Calculated properties

4H-silicon carbide, oxygen–carbon complex (O(i)–C(i)), 4H polytype, charge +1, spin 1/2, about Cs symmetry, nucleus: O with 1 C at 1.46 Å and 2 Si at 1.67 to 1.74 Å, part of the defect, 2.18 Å from the atom with the most spin
functional: r²SCAN on HSE06 geometries
remark: in a test radical the isotropic part was over 25% off the all-electron value
¹⁷O isotropic hyperfine coupling constant: 2.87 MHz
¹⁷O dipolar hyperfine coupling T (A∥ = a_iso + 2T): -0.36 MHz

θ-Al2O3 [C2/m], vacancy of Al, charge -2, spin 1/2, on the Al site with 4 O at a mean 1.77 Å, about Cs symmetry, nucleus: Al with 6 O at 1.84 to 1.96 Å, part of the defect, 3.55 Å from the atom with the most spin
functional: r²SCAN on HSE06 geometries
²⁷Al quadrupolar coupling constant: 4.92 MHz
spin density integrated over the atom's Voronoi cell: 0.000 electrons

reaction Ir(Me-amd)(CO)2* → Ir(CO)2* + Me-amd* on Al/Ir-terminated IrAl(110), Me-amd: N,N'-dimethylacetamidinate
functional: optB88-vdW//rev-vdW-DF2
remark: this method puts whole depositions too far uphill
reaction energy at infinite separation of the adsorbed species: -0.33 eV

Ge1 Os1 Ti1 [Ima2], after r2SCAN structural relaxation, unit cell with c < a < b
functional: HSE06 + Boltzmann transport with a constant mean free path
remark: the same calculation in r2SCAN missed its lab check; the mean Hall coefficient's sign depends on the scattering that is assumed; so anisotropic that a polycrystal's value can lie far from the mean
295 K Hall concentration (unsigned, from the mean Hall coefficient): 1.43 ×10²² cm⁻³
Hall mobility at 295 K divided by the mean free path in nm: 0.720 cm²/Vs

Zr + Xe system (two neutral atoms in free space), lowest-lying state found, unrestricted orbitals
functional: scalar-relativistic PBE0
remark: unlike r2SCAN's
net number of unpaired spins at a separation of 0.6 Å: 2
net number of unpaired spins at a separation of 1.5 Å: 2
net number of unpaired spins at a separation of 1.6 Å: 2

C54 titanium disilicide [Fddd], vacancy–germanium complex (V(Ti)–Ge(Ti)), at the lowest point of the migration energy curve
functional: RPBE
remark: a rival form or path lies close; not checked against measurements
defect relaxation volume: 1.3 Å³

interstitial O in amorphous InGaZnO4 of low density (4.75 g/cm³), charge 0, as a peroxide ion, with O bonded to Ga at 1.89 Å, In at 2.15 Å, and O bonded to Zn at 2.05 Å, In at 2.22 Å
functional: r2SCAN meta-GGA
remark: a learned potential made the glass
bond distance R_O–O: 1.476 Å
maximum harmonic wavenumber ν̃_max of the defect atoms, host held fixed: 895 1/cm
average Bader effective charge of the O in question: -0.71 e

amorphous SiO2 with 4.1 OH/nm², reaction O-[C3H9Si]* + MoOF4 → O-MoOF3* + [C3H9Si]F at a full inhibitor layer of (dimethylamino)trimethylsilane (bound by SiMe3(NMe2) + H* → SiC3H9* + C2H7N; 2.8 per nm²), 1.45 nm² surface unit cell
functional: ωB97M-V//r²SCAN+rVV10
remark: not checked against measurements; one patch of a glass that a learned potential made; the separated products may be too high; the slab has a lower form
ΔE, separated reactants → separated products: 0.07 eV